Crystal	Symmetry	Case	Method	Remark	Result
CdTe	F-43m	interstitial Ag at the Cd core of the 30° Shockley partial, Burgers vector 1/6⟨112⟩, line along ⟨110⟩, glide plane (111), core structure: glide set, unreconstructed, one defect per 18.5 Å of line	r2SCAN	this method missed its lab check in Si; includes the potential of a charged line, which depends on the cell	binding energy to the dislocation (positive = attractive) at a Fermi level 0.36 eV above the VBM -0.17 eV; binding energy to the dislocation (positive = attractive) at a Fermi level 1.12 eV above the VBM 0.62 eV
α-cristobalite SiO2(101) with an F coverage of 4.9 nm⁻²	-	ligand transfer F* + CF3COOH → CF3COO* + HF, which hands CF3COO to a top Si atom (originally bonded to 3 O and 1 F), cell area 1.63 nm²	rev-vdW-DF2//r2SCAN+rVV10	not checked against measurements	adsorption energy before reaction (negative if bound) -0.40 eV; overall reaction energy, separated reactants to separated products 0.60 eV; reaction energy from the separated reactants to the adsorbed products, before desorption 0.76 eV; desorption energy of the gaseous reaction product -0.15 eV
hydrogen interstitial near the interface between monoclinic ZrO2(001) and amorphous SiO2	-	0.4 Å deep in the amorphous SiO2 measured from interface #1, number of bonds: 1 to O for charge +1 e, 2 to Zr for charge -1 e	TASK	one site in one model; shallow levels aren't counted; its depth differs with its charge	stable charge q for E_F at the VBM of monoclinic ZrO2 1 e; charge state of lowest formation energy, Fermi level at the CBM of monoclinic ZrO2 -1 e
monoclinic Ga2O3	-	Mg_Ga–Ge_Ga pair, lowest-energy configuration for each charge state	r2SCAN	not checked against measurements	relaxation volume of the defect with charge 0 1.7 Å^3; slope of the defect formation energy versus biaxial strain in the (001) plane (tensile positive) for charge state 0 -34 meV/%; formation energy change per unit tensile strain under [100] uniaxial stress, defect charge 0 -18 meV/%
undoped Σ9 (221)[1-10] symmetric-tilt GB of fcc Cu	-	strained perpendicular to the boundary plane at 0 K, in-plane lattice constants frozen, 40-site cell, smallest lateral dimension 2.5 Å, interboundary distance 12 Å	RPBE	not checked against measurements; the boundary gave way in part first, so it may depend much on the loading steps	(σ_max − σ_max,bulk)/σ_max,bulk, bulk pulled the same way in its primitive cell -34.7 %
a-Al2O3 on a-SiO2	-	O atom (bonded to 3 Al at 1.74 to 1.85 Å; 4.5 Å from the defect's centre; 5.3 Å into the amorphous Al2O3 from the interface) at an O vacancy (charge 0; 3.7 Å into the amorphous Al2O3 from the interface) in a stack	HSE06 ΔSCF	atoms' shifts narrowly missed their lab check; one small model of the interface	O 1s core-level shift relative to the same atom in the defect-free structure -0.02 eV
gaseous WFCl2	-	name: dichlorofluorotungsten	binary-encounter-Bethe (BEB) theory on G0W0 levels//ωB97X-D3(BJ)	not checked against measurements	rate coefficient for ionization by electron impact (Maxwell–Boltzmann distribution, k_BT_e = 2 eV) 3.8e-16 m³/s; rate coefficient for ionization by electron impact (Maxwell–Boltzmann distribution, k_BT_e = 3 eV) 2.9e-15 m³/s; rate coefficient for ionization by electron impact (Maxwell–Boltzmann distribution, k_BT_e = 5 eV) 1.8e-14 m³/s; rate coefficient for ionization by electron impact (Maxwell–Boltzmann distribution, k_BT_e = 10 eV) 9.3e-14 m³/s
non-crystalline In–Ga–Zn oxide with [In]:[Ga]:[Zn] = 2:3:1	-	Ga atom (bonded to 4 O at 1.81 to 1.89 Å), defect-free, melt-quenched sample 3	r2SCAN	such values missed their lab check; a learned potential made the glass	C_Q(⁷¹Ga) -16.1 MHz; electric field gradient asymmetry parameter 0.36
wurtzite ZnO with substitutional Li on 4.17% of cations, charge-compensated by O vacancies on 2.08% of the O sublattice	-	unstressed, disorder represented by a single Zn46Li2O47 quasirandom cell	r2SCAN+rVV10	-	average Z*_Born(Zn) for directions perpendicular to c 2.07 e; mean Z*_zz of Zn (z ∥ c) 2.10 e; average Z*_Born(Li) for directions perpendicular to c 1.00 e; mean Z*_zz of Li (z ∥ c) 1.09 e; average Z*_Born(O) for directions perpendicular to c -2.06 e; mean Z*_zz of O (z ∥ c) -2.10 e
clean Pd(111)	-	N atom (in H3N2; bonded to H and N, and to Pd of the surface) of the adsorbed product of the step N2H4 → NHNH2* + H* (N2H4 dissociates at a bond to H), θ = 0.95 nm⁻²	PBEsol ΔSCF on r2SCAN+rVV10 geometries	the product may have lower forms	N 1s core-level binding energy relative to E_F (calibrated against one experimental peak) 398.17 eV
one adsorbed Au atom on an Zn(0001) substrate	-	-	transition-state theory on r2SCAN+rVV10	this method missed its lab check on barriers	adatom hop rate per path along the easy diffusion direction at 25 °C 1.2e+10 s⁻¹; adatom hop rate per path along the easy diffusion direction at 100 °C 3.1e+10 s⁻¹
3C-GaP	-	H_i–Zn_Ga pair, in the q = 0 charge state	r2SCAN	-	Bader effective charge of an individual P atom at a distance of 2.4 Å from the defect center -0.07 e; mean Bader charge per atom for 3 P atoms lying 2.6 Å from the defect center -0.81 e; mean Bader charge per atom for 3 Ga atoms lying 3.7 Å from the defect center 0.80 e; mean Bader charge per atom for 4 Ga atoms lying 3.9 Å from the defect center 0.80 e; mean Bader charge per atom for 3 Ga atoms lying 4.2 Å from the defect center 0.79 e
TiC	Fm-3m	Ga diffusion by exchange with a vacancy, substitutional on the C site, paired with V_C	optB86b-vdW on r2SCAN geometries	not checked against measurements; activation energies built on it missed their lab check	E_m (3D) 2.71 eV; highest saddle-point energy for solute jumps, relative to the most stable solute–vacancy pair 1.75 eV
bixbyite Y2O3	-	Co_Y, on Y bonded to 6 O at 2.28 Å on average, magnetization 3 μB per cell at charge +1 and 4 μB per cell at charge 0, not the lowest-energy form at charge +1	HSE06	the same atoms are lower as another defect; the host also self-traps holes; such barriers missed their lab check, and real ones can be far lower	classical hole capture barrier at charge 0 from the configuration coordinate diagram 0.02 eV; Marcus-theory energy barrier to hole capture, initial charge 0 0.03 eV
monoclinic HfO2	-	Al_Hf–Al_Hf pair, M_tot = 1 μ_B at q = -1, M_tot = 0 μ_B at q = -2, metastable state at q = -2	HSE06	one charge is never the lowest (negative U)	ΔQ (-1/-2) 4.34 amu^½ Å; maximum atomic displacement between charge states -1 and -2 0.60 Å
rhombohedral BaTiO3	-	Er_Ba	DD-RSH-CAM	this method missed its lab check on levels	zero-phonon line energy E_ZPL for capture of a hole by the defect with charge 0 3.90 eV; Franck-Condon shift d_FC for capture of a hole by a center of charge 0 1.19 eV; mean phonon energy ħω for hole capture at q = 0 79 meV; lower bound to the Huang-Rhys S factor for hole capture at a centre in charge state 0 15.1; classical activation energy for non-radiative capture of a hole by the defect with charge 0 1.54 eV; luminescence band maximum for radiative capture of a hole by the defect with charge 0 2.71 eV
CHCCHCC* → CCCHCC* + H* on I-precovered Al/Co-terminated CoAl(110) (3.3 I/nm²)	-	A = 0.91 nm²	RPBE//rev-vdW-DF2	not checked against measurements	reaction energy with each species adsorbed separately 0.23 eV
clean RuO2(110)	-	ordered monolayer of the amine C6H7N (R-NH2 → RNH2*, R = phenyl)	optB88-vdW on rev-vdW-DF2 geometries	not checked against measurements; r2SCAN+rVV10's magnetism here may be an artefact; a small difference, which magnifies errors; at one density or more, without spin, though the layer may be magnetic	grafting energy per additional molecule between grafting densities of 2.55 and 3.40 nm⁻² (negative = favourable) -1.6 eV; grafting energy per additional molecule between grafting densities of 3.40 and 5.10 nm⁻² (negative = favourable) -0.4 eV
reaction W(C6H6)2(g) + 6 H2O2(g) → W(s) + C6H6(g) + 6 CO2(g) + 9 H2(g)	-	-	r2SCAN+rVV10//rev-vdW-DF2	this method missed its lab check, putting depositions too far uphill	electronic energy of reaction -17.68 eV; Δ_rG at 200 °C, p_i = 1 bar for every gas -24.50 eV; Δ_rG at 300 °C, p_i = 1 bar for every gas -25.58 eV; Δ_rG at 400 °C, p_i = 1 bar for every gas -26.67 eV
HCHO* → HCO* + H* on Mo(110) already carrying 3.6 × 10¹⁴ PF3/cm²	-	A = 1.12 nm²	rev-vdW-DF2	not checked against measurements	reaction energy with each species adsorbed separately -0.41 eV
a-InZnO (In:Zn = 1:1)	-	O atom (bonded to 4 Zn; 3.41 Å from the defect) at interstitial H (charge -1; as a hydroxyl; nearest metals Zn at 2.4 Å, Zn at 2.5 Å, Zn at 2.6 Å, Zn at 2.8 Å and In at 3.3 Å)	HSE06 on r2SCAN geometries	such values missed their lab check; a learned potential made the glass; it may ionize in a larger cell; metals trap two of the electrons, and in HSE06 such forms are almost never as stable as charge +1	electric quadrupole coupling constant C_Q of the O-17 nucleus 2.11 MHz
ScAl	Pm-3m	Sn on Al's site, rich limits set by the pure elements or spontaneous vacancies, ignoring other compounds	PBEsol on r2SCAN geometries	not checked against measurements	Sn impurity formation energy in the Sc-rich limit, referenced to bulk Sn -0.92 eV; Sn impurity formation energy in the Al-rich limit, referenced to bulk Sn 0.01 eV
a-InGaZnO4 with 6.9 surface OH sites per nm²	-	band of the Mo-O stretch of O bonded to Ga and Mo (mixed with the Ga-O stretch of O bonded to Ga and Mo; one mode per cell) at the reacting site after the step O-H* + MoO2Cl2 → O-MoO2Cl* + HCl, simulation cell of 1.2 nm²	PBEsol	one small patch, and a learned potential made the glass; the product may have lower forms	bond length averaged over the stretching bonds 1.831 Å
BN	F-43m	Be on B's site at the perfect screw dislocation, Burgers vector 1/2⟨110⟩, line along ⟨110⟩, lowest core structure found, one defect per 10.2 Å of line	dielectric-dependent r2SCAN hybrid on r2SCAN geometries	the same calculation in r2SCAN missed its lab check in Si	dislocation binding energy of the defect with charge -1, positive if attractive 0.72 eV